DFT results

crystal & symmetry & system & theory & density of states within about 0.2 eV of the Fermi energy [states/eV per atom] \\
\hline
WTiS$_3$Se & P3m1, No. 156 & under 3 GPa pressure & r2SCAN+rVV10 & 0.258 \\